tetragonal intermetallic CaCrRh2 [P4/mmm, tetragonal] (at 12 GPa) was studied in DFT-PBEsol, where its DOS near EF (about ±0.2 eV) equals 0.769 states/eV per atom, its Fermi velocity averaged over the Fermi surface equals 3.371 10⁵ m/s, its DOS spin polarization near EF equals 22.43 %, its largest atomic spin magnetic moment equals 1.680 Bohr magnetons, its MAE per atom (> 0 for easy axis) equals 0.047 meV/atom and its magnetocrystalline anisotropy energy density (positive for an easy axis) equals 0.511 MJ/m³.